Simulation summary

## K₃CmAs₂S₈ (space group C2/c)
r²SCAN+rVV10 results
field gradient Vzz (As): -4.20 ×10²¹ V/m²
field gradient's asymmetry (As): 0.14
quadrupole coupling size (As): 31.6 MHz
highest NQR line (As): 15.9 MHz